Simulation summary

Q: What does r²SCAN give for monoclinic Rb$_2$AgCl$_7$(010) surface (space group C2/m, #12) (6.9 Å film)?
A: The ionization potential (IP) is 7.2 eV.

Q: What does r²SCAN-L give for a (100)-oriented slab of Ca$_2$Ni$_2$Ge (about 9 Å thick (on the ordered crystal's own axes), with Ba for the outermost Ca)?
A: The workfunction is 2.0 eV.